## wurtzite AlN in P63mc, vacancy of Al next to a vacancy of N, net spin 1 μB at charge +1 and 0 μB at charge 0, in a metastable form at charge 0
HISS results
remark: such barriers missed their lab check, and real ones can be far lower
Marcus capture barrier (hole capture at charge 0): 0.49 eV

## 4H-silicon carbide in P6_3mc, hexagonal, complex of a F interstitial defect and a vanadium atom occupying a Si lattice site, 4H polytype, charge 0, on the Si site with 4 C at 1.89 to 1.90 Å, atom: C with 3 Si at 1.86 to 1.93 Å, 1 V at 1.97 Å and 1 F at 2.28 Å, 2.0 Å from the defect
HSE06 ΔSCF on r2SCAN geometries results
remark: such values missed their lab check
core-level C 1s binding-energy shift (relative to the same site in the perfect crystal): 0.02 eV
core-level C 1s binding-energy shift (relative to the mean over C's sites in the perfect crystal): -0.01 eV

## MoOCl4 adsorbed on Si-terminated Mo3Si(110) precovered with 8.9 Si per nm², 1.35 nm² cell
rev-vdW-DF2 results
remark: an adsorbed state may be short-lived; it may split as it lands
net Bader charge on the adsorbate: -2.00 e
work function change on adsorption: 0.38 eV
highest harmonic wavenumber of the adsorbate: 679 cm-1

## wurtzite GaN in P63mc, Be on Ga's site next to Zn on Ga's site, charge -1, spin 1/2, about C1 symmetry, nucleus: Zn with 4 N at 1.97 to 2.30 Å, part of the defect, 2.3 Å from the atom with the most spin
r2SCAN on HSE06 geometries results
quadrupole coupling eQVzz/h of ⁶⁷Zn: 48.6 MHz
net spin on the atom (in its Voronoi cell): 0.040 electrons

## the reactant complex of the gas-phase ligand exchange Ni(dmap)2 + AlH3 → NiH(dmap) + AlH2(dmap), singlet; dmap: 1-dimethylamino-2-propoxide
PBE0-D3(BJ)//ωB97X-D3(BJ) results
remark: not checked against measurements; spin-contaminated
enthalpy at 298 K relative to the separated reactants: -172.4 kJ/mol

## N-on-O substitutional defect near the amorphous Al2O3/amorphous InGa3Zn2O8 heterointerface, 0.2 Å from interface 1 in a-InGa3Zn2O8, coordinated by 1 Al, 1 Ga and 1 Zn
HISS results
remark: one site in one model; a nearby site is lower; a lower state of another sort isn't counted; includes a wider rearrangement of the stack; not converged with the cell's size; an unsure charge correction; its depth differs with its charge; the same calculation in HSE06 missed its lab check
effective correlation energy U (charge +4): 1.04 eV

## water attack on the B-N bond of the boron nitride model cluster B(NH2)2-NHB(NH2)2, facilitated by H3PO4, in aqueous solution, explicit solvation by 3 further H2O, 1 mol/L etchant, second pathway other than the lowest identified, proceeding associatively
ωB97M-V/C-PCM//B3LYP-D4 results
remark: this method missed its lab check
Gibbs energy barrier at 25 °C (largest rise from the reactants or any minimum reached first): 73.2 kJ/mol

## amorphous ternary oxide containing indium and zinc in a mole ratio of 1 to 5, O atom (bonded to 4 Zn; 2.94 Å from the defect) at an O vacancy (charge +2; the missing O was bonded to 4 Zn; nearest metals Zn at 1.9 Å, Zn at 2.2 Å, Zn at 2.5 Å, Zn at 2.5 Å and Zn at 3.3 Å)
r2SCAN meta-GGA results
remark: not checked against measurements; a learned potential made the glass; without the cell's charged background, about 0.2 eV higher per unit of positive charge; with the core hole its sign may differ
initial-state O 1s binding-energy shift (relative to its element's mean in the defect-free film): 0.77 eV
initial-state O 1s binding-energy shift (relative to the same atom without the defect): 0.22 eV

## α-cristobalite SiO2(101) surface with 4.9 single silanol groups per nm², band of the antisymmetric C-H stretch of CH3 bonded to Al (8 modes per cell) at the reacting site after the step O-SiMe3* + Al2Me6 → O-Al2Me5* + SiMe4 (earlier: SiMe3(NMe2) binds at O-H and loses NMe2 as HNMe2), 1.6 nm² supercell
r2SCAN+rVV10 results
remark: not checked against measurements; the product may have lower forms
infrared intensity (per cell, field normal to the surface): 38 km/mol

## H-decorated V_O near the interface between SiO2 and the polar GaN surfaces, amorphous SiO2 on GaN(0001) (Ga face), interface no. 1, 2.5 Å from the interface into the SiO2
TASK results
remark: one site in one model; a metastable level in HSE06; the passivant doesn't stay bonded at the defect; the same calculation in HSE06 missed its lab check
transition level above valence band of GaN (+1/0): 1.95 eV
transition level above valence band of GaN (0/-1): 1.82 eV

## the reaction CH2C(O)CHC(O)O* → CHC(O)CHC(O)O* + H* on Pt(111)
r2SCAN+rVV10//rev-vdW-DF2 results
remark: the same calculation in rev-vdW-DF2 missed its lab check
activation barrier from the adsorbed reactant: 0.92 eV

## amorphous multicomponent oxide with In, Ga and Zn cations in a mole ratio of 2:1:3, In atom (bonded to 6 O at 2.09 to 2.34 Å), non-defective cell, melt-quench realization 7
r2SCAN with semicore states results
remark: such values missed their lab check, which had only other elements; a learned potential made the glass; the sign means little, as η is near 1
quadrupole coupling C_Q of ¹¹⁵In: -207 MHz

## amorphous multicomponent oxide with In, Ga and Zn cations in a mole ratio of 1:3:6, O atom (of a hydroxyl; neighbours Ga at 1.87 Å (which has 4 O), Zn at 2.00 Å (4 O); H at 1.001 Å; 1.0 Å from the defect) at interstitial H (charge -1; as a hydroxyl; nearest metals Ga at 2.5 Å, Zn at 2.5 Å, In at 3.0 Å, In at 3.0 Å and Ga at 3.0 Å)
r2SCAN meta-GGA results
remark: not checked against measurements; a learned potential made the glass; it may ionize in a larger cell; metals trap two of the electrons, and in HSE06 such forms are almost never as stable as charge +1; without the cell's charged background, about 0.2 eV higher per unit of positive charge; with the core hole its sign may differ
initial-state O 1s binding-energy shift (relative to its element's mean in the defect-free film): 0.30 eV
initial-state O 1s binding-energy shift (relative to the same atom without the defect): -0.02 eV

## diffusion of the pair of substitutional As and a vacancy on Si sites along the (131) twin boundary in C54 TiSi2, with a the shortest axis and c the longest
RPBE results
remark: not checked against measurements
migration barrier (along [10-1]): 1.56 eV
migration barrier (in the plane, perpendicular to [10-1]): 1.61 eV
migration barrier in the easiest direction minus the bulk's: 0.86 eV
migration barrier in the easiest direction minus the bulk's, plus the segregation energy: -0.32 eV

## amorphous multicomponent oxide with In, Ga and Zn cations in a mole ratio of 2:1:1, In atom (with a share of the trapped electrons; neighbours O at 2.08, 2.15 and 2.18 Å; nearest metal In at 2.85 Å; 2.3 Å from the defect) at an O vacancy holding one H (charge -1; as H on metal; the missing O was bonded to 1 In and 2 Ga; nearest metals Ga at 1.9 Å, Ga at 2.0 Å, In at 2.3 Å, In at 3.0 Å and Zn at 3.5 Å)
LAK ΔSCF on r2SCAN geometries results
remark: not checked against measurements; a learned potential made the glass; it may ionize in a larger cell; metals trap two of the electrons, and in HSE06 such forms are almost never as stable as charge +1; without the cell's charged background, about 0.2 eV higher per unit of positive charge
core-level In 3d binding-energy shift (relative to its element's mean in the defect-free film): -0.56 eV

## rhombohedral barium titanate, Au atom occupying a Ba lattice site (AuBa)
DD-RSH-CAM results
remark: spin-orbit coupling matters here, and is left out; less sure for a partly filled d or f shell; a charge may not be stable; the carriers may be the host's own; this method missed its lab check
transition level above valence band (+3/+2): 0.43 eV
transition level below conduction band (+3/+2): 4.76 eV
transition level above valence band (+2/+1): 0.51 eV
transition level below conduction band (+2/+1): 4.68 eV

## diamond (carbon), substitutional Mn, charge +1, spin 1, about C3v symmetry, nucleus: C with 4 C at 1.54 to 1.55 Å, 2.97 Å from the atom with the most spin, mean of 12 alike
PBEsol on HSE06 geometries results
isotropic ¹³C hyperfine coupling a: -0.82 MHz
axial ¹³C hyperfine coupling b (A∥ = a + 2b): 0.80 MHz
net spin on the atom (in its Voronoi cell): -0.001 electrons

## interstitial O near the interface of amorphous Al2O3 on amorphous SiO2, 0.1 Å into the amorphous SiO2 from interface 2, bonded to 1 Al + 1 O at charge +1, bonded to 3 Al at charge -2
TASK results
remark: one site in one model; not converged with the cell's size; the same calculation in HSE06 missed its lab check
effective correlation energy U (charge 0): -0.23 eV

## HF adsorbed on Al-terminated D023-ZrAl3(110)
RPBE//rev-vdW-DF2 results
remark: the same calculation in rev-vdW-DF2 missed its lab check on binding energies; some starts fell apart, so it may be short-lived
harmonic free energy of adsorption at 10 Pa (200 °C): 0.89 eV
harmonic free energy of adsorption at 10 Pa (300 °C): 1.09 eV
harmonic free energy of adsorption at 10 Pa (400 °C): 1.28 eV

## B-doped Si3Ge (P-4m2, 1.04% of Si sites substituted, 3.8×10²⁰ cm⁻³), ordered alloy, periodic neutral doping, site next to 4 Si atoms, host r2SCAN lattice (no dopant-induced strain), site symmetry -42m, without spin-orbit coupling
LAK on r2SCAN geometries results
remark: not checked against measurements; another form is close in energy, and other methods may prefer it
Fermi level below the valence band edge (undoped host with as many holes in rigid bands): 0.182 eV
density of states at the Fermi level (undoped host with as many holes in rigid bands): 3.4e+21 per eV per cm³

## GeO2 on Ge(001), Ge atom (bonded to 4 Ge at 2.43 to 2.48 Å; 3.3 Å from the defect's centre; 5.0 Å into the Ge from the interface) at interstitial H (charge +1; 7.3 Å into the Ge from the interface) in a stack
HSE06 ΔSCF results
remark: atoms' shifts narrowly missed their lab check; one small model of the interface
core-level Ge 2p binding-energy shift (relative to the mean line inside the Ge without the defect): 0.36 eV

## cluster of 3 antimony atoms on an octahedrally coordinated (1T) SnS2 monolayer, non-reacted adsorption configuration
DFT (PBEsol) results
remark: the same calculation in r2SCAN+rVV10 missed its lab check
energy of the heaped or upright form less the flat-lying form: 1.01 eV

## MgO in Fm-3m, Hg on Mg's site, charge +1, spin 1/2, about D4h symmetry, nucleus: Hg with 6 O at 2.17 to 2.29 Å, part of the defect and with the most spin
HSE06 hybrid DFT results
remark: the isotropic part lacks core polarization
principal ¹⁹⁹Hg hyperfine value (smallest in size): -1742 MHz
principal ¹⁹⁹Hg hyperfine value (middle in size): -1742 MHz
principal ¹⁹⁹Hg hyperfine value (largest in size): -2155 MHz

## indium phosphide (InP), O–Be defect pair (OP–BeIn), charge +2, Cs symmetry, local vibrational mode: the 4th highest of 8 found about its light atoms
r2SCAN meta-GGA results
harmonic wavenumber: 389 cm-1
harmonic wavenumber (¹⁸O in place of ¹⁶O at the defect's O): 386 cm-1

## the aqueous cleavage of the Zn-Te bond of Zn(OH)(H2O)2-TeH (a cluster model of ZnTe) by HF, 3 further explicit waters, etchant at 1 mol/L, a path on which the metal first binds the new group
ωB97M-V/C-PCM//B3LYP-D4 results
remark: this method missed its lab check; the change with temperature is unreliable; a structure keeps a stray imaginary mode; the metal has fewer neighbors than in many solids, so may react far more easily than its film; the metal may hold too few waters; ωB97M-V's barriers on metals are below measured ones
log10 of the Eyring rate per bond in s⁻¹ (80 °C, 1 mol/L of etchant): 5.5

## Si diffusion along the Σ5 (210)[001] symmetric tilt grain boundary in fcc Rh
RPBE results
remark: the same calculation in r2SCAN missed its lab check
activation energy including any defect formation (along [001]): 1.33 eV
activation energy including any defect formation (along [1-20]): 2.01 eV
activation energy in the easiest direction minus the bulk's: -1.29 eV
activation energy in the easiest direction minus the bulk's, plus the segregation energy: -2.17 eV

## aqueous cleavage of the Si-N bond of Si(SiH3)2(NH2)-NHSiH3 (a cluster model of silicon-rich nitride) by HF with H3O⁺, associative reaction path, 1 M etchant as a preformed complex, 3 added explicit waters
r2SCAN-D4/SMD//B3LYP-D4 results
remark: this method missed its lab check; no saddle was found, so a constrained structure stands in for it
Gibbs energy of the third transition state relative to the separated reactants (Si-N breaks, 25 °C): -26.7 kJ/mol

## reaction Ti(N(CH3)2)2Cl2* → Ti(CH3NCH2)(N(CH3)2)Cl2* + H* on Si/Ti-terminated Ti5Si3(0001)
RPBE//rev-vdW-DF2 results
remark: the program warned about an electronic state; the barrier may be far too high, as the path may not begin at the reactant's lowest pose; it probably has a faster way to split
activation barrier from the adsorbed reactant: 0.71 eV
energy of the transition state relative to the gas-phase reactant: -0.48 eV

## clean NiAl(110) surface, ordered monolayer of the phosphonic acid C6H2F5O3P (R-PO(OH)2 → RPO3H* + ½ H2, R = pentafluorophenyl)
BEEF-vdW on rev-vdW-DF2 geometries results
remark: this kind of calculation missed its lab check
packing density with the lowest energy per molecule (out of 2.89, 3.46 and 4.33): 2.89 molecules/nm²

## elementary step SiH3* → SiH2* + H* on RuSi(110) (CsCl structure, Ru/Si termination) precovered with 14.4 Si nm⁻², 0.97 nm² surface supercell
rev-vdW-DF2 results
remark: not checked against measurements; the surface itself rearranges
reaction energy (each species adsorbed separately): -0.09 eV

## a-GeS2, one H2O molecule, static, min.-energy site, 1 cell, d(center–nearest atom) = 1.95 Å in pristine glass, min. contact d(O···Ge) = 1.94 Å
r2SCAN+rVV10 results
remark: a learned potential made the glass; bonds of the glass change
harmonic wavenumber of the guest with the glass held still (highest mode): 2910 cm-1
harmonic wavenumber of the guest with the glass held still (2nd highest mode): 2750 cm-1
harmonic wavenumber of the guest with the glass held still (3rd highest mode): 1480 cm-1
harmonic wavenumber of the guest with the glass held still (4th highest mode): 980 cm-1
harmonic wavenumber of the guest with the glass held still (5th highest mode): 880 cm-1
harmonic wavenumber of the guest with the glass held still (6th highest mode): 610 cm-1

## oxidation of SiF3-H at its Si-H bond by HCl-containing aqueous H2O2, 1 mol dm⁻³ preassociated etchant, 3 further water molecules treated explicitly, oxidation in more than one elementary step
DLPNO-CCSD(T)/CBS//B3LYP-D4 plus ωB97M-V/SMD solvation results
remark: this method missed its lab check; in ωB97M-V/SMD it lies below a neighboring minimum, so is no barrier from that side
Gibbs energy of the first transition state relative to the separated reactants (Si-O forms and H transfer, 25 °C): 46.4 kJ/mol